α-quartz GeO2, silicon incorporated on the germanium sublattice, charge 0, C2 symmetry, local vibrational mode: the 6th highest of 10, in a phonon gap by DFT (r2SCAN) => fraction of the mode's kinetic energy localized on the defect's Si atom 0.34, fractional contribution to the mode's kinetic energy from the larger contributor of 2 oxygen atoms 1.63 Å from the defect's silicon 0.22, KE(O)/KE(mode) for O at 1.63 Å from defect Si (lower ratio of 2 such atoms) 0.20, fraction of the mode's kinetic energy on a nearby Ge atom (larger contribution of 2 such atoms) 0.07, mode kinetic energy fraction on the smaller contributor of 2 nearby Ge atoms 0.07, inclination to the c axis of the motion of the silicon atom in the defect 3 °